With r2SCAN+rVV10 with HSE06 band edges, we obtain for Co in an interstitial position in As2Se3 in C2/m (remark: a lower state may be missing; a charge may not be stable; this method missed its lab check on levels) a zero-phonon line for hole capture in charge state 0 of 0.81 eV and a reorganization energy for hole capture by the q = 0 defect of 0.42 eV.

With r2SCAN with HSE06 band edges, we obtain for Ag in an interstitial position in cubic CeO2 (remark: a lower state may be missing) a zero-phonon line for electron capture in charge state +2 of 2.65 eV, a relaxation energy E_rel (electron capture, initial charge +2) of 0.57 eV, an average phonon energy ⟨ħω⟩ for electron trapping at a defect of charge +2 of 47 meV, a lower bound on the Huang–Rhys factor S for electron capture in charge state +2 of 12.2, a classical electron capture barrier for charge state +2 of 1.90 eV and a photoluminescence linewidth at 300 K for recombination of a conduction-band electron with the defect in charge state +2 of 0.45 eV.

With HSE06, we obtain for Ba substituting for Ga in alpha-Ga2O3 in R-3c (remark: not checked against measurements) a zero-phonon line for electron capture in charge state 0 of 3.26 eV, a relaxation energy E_rel (electron capture, initial charge 0) of 1.22 eV, an average phonon energy ⟨ħω⟩ for electron trapping at a defect of charge 0 of 73 meV, a lower bound on the Huang–Rhys factor S for electron capture in charge state 0 of 16.7, a classical electron capture barrier for charge state 0 of 0.85 eV and a luminescence band maximum for radiative capture of an electron by the defect with charge 0 of 2.04 eV.

With r2SCAN with HSE06 band edges, we obtain for As in an interstitial position in zircon-type ZrSiO4 (remark: a lower state may be missing) a zero-phonon line for hole capture in charge state +1 of 3.29 eV, a reorganization energy for hole capture by the q = +1 defect of 1.54 eV and a spectral width of the emission at T = 300 K (h⁺ capture, initial q = +1) of 0.78 eV.

Calculations on As substituting for Ga in Ga3AlP4 in P-43m (an ordered alloy) with r2SCAN with HSE06 band edges yield a zero-phonon line for hole capture in charge state 0 of 1.19 eV, a reorganization energy for hole capture by the q = 0 defect of 0.16 eV, an average phonon energy ⟨ħω⟩ for hole trapping at a defect of charge 0 of 38 meV, a lower bound on the HR factor for hole capture at charge 0 of 4.3, a classical barrier height E_b for nonradiative h⁺ capture at q = 0 of 1.65 eV and a spectral width of the emission at T = 300 K (h⁺ capture, initial q = 0) of 0.23 eV.

With r2SCAN with HSE06 band edges, we obtain for Ni in an interstitial position in InAl3P4 in P-43m (an ordered alloy) (remark: a lower state may be missing) a zero-phonon line for electron capture in charge state +1 of 1.58 eV, a relaxation energy E_rel (electron capture, initial charge +1) of 0.15 eV, an average phonon energy ⟨ħω⟩ for electron trapping at a defect of charge +1 of 37 meV, a lower bound on the Huang–Rhys factor S for electron capture in charge state +1 of 4.1, a classical electron capture barrier for charge state +1 of 3.34 eV and a photoluminescence linewidth at 300 K for recombination of a conduction-band electron with the defect in charge state +1 of 0.23 eV.

With r2SCAN+rVV10 with HSE06 band edges, we obtain for Ni substituting for Al in Al4Sb3As in P-43m (an ordered alloy) (remark: this method missed its lab check on levels) a zero-phonon line for electron capture in charge state 0 of 1.06 eV, a relaxation energy E_rel (electron capture, initial charge 0) of 0.10 eV and a photoluminescence linewidth at 300 K for recombination of a conduction-band electron with the defect in charge state 0 of 0.17 eV.

With HSE06, we obtain for Au on Mg's site in MgZnO2 in Pmc21 (an ordered alloy) a zero-phonon line for hole capture in charge state -1 of 2.07 eV, a reorganization energy for hole capture by the q = -1 defect of 0.84 eV, an average phonon energy ⟨ħω⟩ for hole trapping at a defect of charge -1 of 45 meV, a lower bound on the HR factor for hole capture at charge -1 of 18.5, a classical barrier height E_b for nonradiative h⁺ capture at q = -1 of 0.45 eV and a peak emission energy E_em for hole capture at charge -1 (if radiative) of 1.23 eV.

Calculations on Sc substituting for Zr in HfZrO4 in Cmmm with r2SCAN with HSE06 band edges + a polaron self-interaction correction (remark: a charge may not be stable; this method missed its lab check on levels) yield a zero-phonon line for electron capture in charge state 0 of 4.71 eV, a relaxation energy E_rel (electron capture, initial charge 0) of 1.25 eV, an average phonon energy ⟨ħω⟩ for electron trapping at a defect of charge 0 of 51 meV, a lower bound on the Huang–Rhys factor S for electron capture in charge state 0 of 24.4, a classical electron capture barrier for charge state 0 of 2.40 eV and a photoluminescence linewidth at 300 K for recombination of a conduction-band electron with the defect in charge state 0 of 0.68 eV.

With HSE06, we obtain for Rh substituting for Mo in rhombohedral MoS2 a zero-phonon line for electron capture in charge state 0 of 0.70 eV, a relaxation energy E_rel (electron capture, initial charge 0) of 0.12 eV, an average phonon energy ⟨ħω⟩ for electron trapping at a defect of charge 0 of 24 meV, a lower bound on the Huang–Rhys factor S for electron capture in charge state 0 of 5.3, a classical electron capture barrier for charge state 0 of 0.66 eV and a luminescence band maximum for radiative capture of an electron by the defect with charge 0 of 0.57 eV.

Calculations on Bi substituting for Se in cristobalite-like GeSe2 in I-42d with HSE06 (remark: not checked against measurements) yield a zero-phonon line for hole capture in charge state -1 of 1.77 eV, a reorganization energy for hole capture by the q = -1 defect of 0.52 eV, an average phonon energy ⟨ħω⟩ for hole trapping at a defect of charge -1 of 14 meV, a lower bound on the HR factor for hole capture at charge -1 of 36.1, a classical barrier height E_b for nonradiative h⁺ capture at q = -1 of 0.76 eV and a peak emission energy E_em for hole capture at charge -1 (if radiative) of 1.25 eV.

Calculations on Bi on Al's site in MgAl2O4 spinel in Fd-3m with DD-RSH-CAM (remark: a charge may not be stable) yield a zero-phonon line for electron capture in charge state +1 of 5.09 eV, a relaxation energy E_rel (electron capture, initial charge +1) of 1.34 eV, an average phonon energy ⟨ħω⟩ for electron trapping at a defect of charge +1 of 84 meV, a lower bound on the Huang–Rhys factor S for electron capture in charge state +1 of 16.0, a classical electron capture barrier for charge state +1 of 2.62 eV and a luminescence band maximum for radiative capture of an electron by the defect with charge +1 of 3.75 eV.